First-principles data

| formula | symmetry | system | method | remark | defect formation energy [eV] |
|---|---|---|---|---|---|
| Pb7S3Se3Te | P1, #1 | neutral native Te interstitial (Te(i)), 28-atom supercell, referenced to the pure elements | SCAN+rVV10 | doubtful: it includes the strain energy of another functional's geometry | 1.95 |
| Sc4BiAs2 | P2_1/m, #11 | neutral vacant Sc site (Va(Sc)) (8-fold site), 28-atom supercell, referenced to the pure elements | HSE06 hybrid DFT | doubtful: it includes the strain energy of another functional's geometry | 2.35 |
| Al3BN2P2 | P-4m2 | neutral B vacancy, 64-atom cell, from the pure elements | PET-OMat-S (machine-learned potential) | - | 2.03 |
| TiClI2 | Cmcm, #63 | neutral vacant Cl site (Va(Cl)), 32-atom supercell, referenced to the pure elements | MACE-MPA-0+D3(BJ) (machine-learned potential) | - | 3.34 |
| HfGaS | P4/nmm, #129 | neutral vacant S site (Va(S)), 48-atom supercell, referenced to the pure elements | N12 | doubtful: it includes the strain energy of another functional's geometry | 3.79 |
| Ge11C | C2 | neutral Ge vacancy (site 3 of 6), 24-atom cell, Ge-rich | mBEEF | doubtful: it includes the strain energy of another functional's geometry | 0.66 |
| Sr5InGe2 | Fmmm, #69 | neutral vacant In site (Va(In)), 32-atom supercell, referenced to the pure elements | r2SCAN meta-GGA | - | 1.33 |
| BaSn4Sb2 | R-3m, #166 | neutral vacant Sn site (Va(Sn)) (10-fold site), 28-atom supercell, referenced to the pure elements | DFT (PBEsol) | doubtful | 0.08 |
| TiTaRu4Al2 | P4/mmm, #123 | neutral vacant Ti site (Va(Ti)), 32-atom supercell, referenced to the pure elements | PET-OMat-S (machine-learned potential) | - | 4.97 |
| Hf5C3Sn2 | P-1 | neutral Sn-on-Hf antisite (site 2 of 3), 30-atom cell, from the pure elements | WC | doubtful: it includes the strain energy of another functional's geometry | 4.41 |
| Ba4SrGaAl5 | P-6m2, #187 | neutral vacant Ba site (Va(Ba)) (16-fold site), 44-atom supercell, referenced to the pure elements | DFT-LDA | doubtful: it includes the strain energy of another functional's geometry | 2.03 |
| BaPbCl4 | P4/mmm, #123 | neutral vacant Pb site (Va(Pb)), 24-atom supercell, referenced to the pure elements | DFT (PBEsol) | doubtful | 5.56 |
| Pt13Ag3 | Amm2, #38 | neutral vacant Ag site (Va(Ag)) (next to 2 Ag and 10 Pt), 32-atom cell, Pt-rich growth conditions | r2SCAN meta-GGA | - | 0.80 |
| Mo2CrIr5 | Amm2, #38 | neutral vacant Ir site (Va(Ir)) (site 3 of 3), 32-atom supercell, referenced to the pure elements | N12 | doubtful: it includes the strain energy of another functional's geometry | 3.76 |
| NiAgAl3 | P3m1 | neutral Ag-on-Ni antisite, 45-atom cell, from the pure elements | MACE-MPA-0 (machine-learned potential) | - | 1.69 |
| HfTiV8Si6 | C2 | neutral V vacancy, 32-atom cell, from the pure elements | r2SCAN meta-GGA | - | 2.83 |
| Al2BP2As | P3m1 | neutral B vacancy, 54-atom cell, from the pure elements | MACE-MPA-0 (machine-learned potential) | - | 0.45 |
| Mg3Pb4S7 | R-3m, #166 | neutral vacant Mg site (Va(Mg)) (site 1 of 2), 42-atom supercell, referenced to the pure elements | PET-MAD-S 1.6 (machine-learned potential) | - | 3.90 |
| YSc6InN8 | R3m, #160 | neutral vacant Sc site (Va(Sc)) (site 5 of 6), 48-atom supercell, referenced to the pure elements | r2SCAN meta-GGA | - | 10.09 |
| Sn2GeSi | P6_3mc, #186 | neutral vacant Ge site (Va(Ge)), 32-atom supercell, referenced to the pure elements | DFT-LDA | doubtful: it includes the strain energy of another functional's geometry | 0.44 |
| La3IrPd2Sn3 | P-62m | neutral La interstitial, 27-atom cell, from the pure elements | DFT (PBEsol) | doubtful: the cell's symmetry or starting geometry may have kept it from a lower structure | 5.09 |
| Fr2ScInCl6 | Fm-3m, #225 | neutral native Fr interstitial (Fr(i)), 30-atom supercell, referenced to the pure elements | DFT (PBEsol) | - | 1.54 |
| Mg3Y | Pm-3m | neutral Mg vacancy, 32-atom cell, Y-rich | r2SCAN meta-GGA | doubtful | 1.32 |
| V2HfTa2C5 | R3m, #160 | neutral vacant Hf site (Va(Hf)), 40-atom supercell, referenced to the pure elements | DFT (PBEsol) | - | 6.33 |